Simulation summary

- PbHfO3 (P4mm): DFT (PBEsol) formation energy from the elements -2.65 eV/atom
- B1 HfN: r²SCAN+rVV10 (remark: doubtful: it includes the strain energy of another functional's geometry) formation energy from the elements -2.06 eV/atom; vs experiment: formation enthalpy = -373.6 kJ/mol (298.15 K)
- VNbO4 (I-4m2): DFT (r2SCAN) (remark: doubtful: it includes the strain energy of another functional's geometry) formation energy from the elements -2.76 eV/atom
- Sc2InN3 (I4/mmm): DFT (r2SCAN) (remark: doubtful: it includes the strain energy of another functional's geometry) formation energy from the elements -1.43 eV/atom
- Zr2Si4C3Ge3 (P3m1): PET-OMat-S (machine-learned potential) (remark: doubtful: it includes the strain energy of another functional's geometry) formation energy from the elements 0.13 eV/atom
- GeS (F-43m): rev-vdW-DF2 formation energy from the elements -0.03 eV/atom; vs experiment: GeS (Pnma): formation enthalpy = -17 kcal/mol, or -0.369 eV/atom (298 K)
- Al3B5Si (Amm2): RPBE (remark: doubtful: it includes the strain energy of another functional's geometry) formation energy from the elements 0.18 eV/atom
- LaGe2TaO6 (P4/mmm): LAK (remark: doubtful: it includes the strain energy of another functional's geometry) formation energy from the elements -1.70 eV/atom
- In2NP (P-6m2): rev-vdW-DF2 formation energy from the elements 0.59 eV/atom
- IrAu3N (Pm-3m): revPBE formation energy from the elements 1.21 eV/atom
- ZrHfO4 (P4/mmm): DFT (PBE) formation energy from the elements -3.45 eV/atom
- Mg3ZnO4 (P4/mmm): DFT (PBE) formation energy from the elements -2.32 eV/atom
- Sb2AlP2As (P3m1): DFT (PBE) formation energy from the elements -0.01 eV/atom
- TaSiC2 (P3m1): DFT (PBE) (remark: doubtful: it includes the strain energy of another functional's geometry) formation energy from the elements 0.01 eV/atom
- GeSi2C3 (P3m1): MACE-MPA-0 (machine-learned potential) (remark: doubtful: it includes the strain energy of another functional's geometry) formation energy from the elements 0.78 eV/atom
- Cu3S4 (Fd-3m): MACE-MPA-0 (machine-learned potential) formation energy from the elements -0.01 eV/atom
- Rb4Pd3Ni3S8 (C2): DFT (r2SCAN) formation energy from the elements -0.89 eV/atom
- Hf3Co4Ni2Si6 (C2/m): DFT (PBE) (remark: doubtful: it includes the strain energy of another functional's geometry) formation energy from the elements -0.71 eV/atom
- MoNiSiGe (Pmm2): PET-OMat-S (machine-learned potential) formation energy from the elements -0.15 eV/atom
- Cu4NCl (P-43m): SevenNet-l3i5 (machine-learned potential) formation energy from the elements 0.30 eV/atom
- Li16Ta2As8O (R-3): WC (remark: doubtful: it includes the strain energy of another functional's geometry) formation energy from the elements -0.78 eV/atom
- Pb2SSe (Pmm2): DFT (PBE) formation energy from the elements -0.55 eV/atom
- Hf2ZrTiO8 (Pmm2): DFT (PBE) (remark: doubtful: it includes the strain energy of another functional's geometry) formation energy from the elements -3.33 eV/atom
- NaLiCu2Te2 (P-3m1): DFT (PBEsol) formation energy from the elements -0.49 eV/atom
- MgLaGa (P-62m): SevenNet-0 (machine-learned potential) formation energy from the elements -0.49 eV/atom
- PbCdSSe (R3m): DFT (PBEsol) formation energy from the elements -0.40 eV/atom
- MoW2O9 (Cmmm): DFT (PBEsol) formation energy from the elements -2.08 eV/atom
- 3C-SiC (F-43m): DFT (PBE) formation energy from the elements -0.24 eV/atom; vs experiment: formation enthalpy = -65.3 kJ/mol, or -0.338 eV/atom (cubic, beta, 298.15 K)
- ScAlO3 (R3c): DFT (PBEsol) formation energy from the elements -3.36 eV/atom
- Hg4ZnTe5 (I-4m2): PET-OMAD-S (machine-learned potential) formation energy from the elements -0.18 eV/atom
- Ba2ZrTiO6 (P4/mmm): DFT (PBEsol) formation energy from the elements -3.33 eV/atom
- CoAg3 (Pmm2): DFT (PBEsol) formation energy from the elements 0.33 eV/atom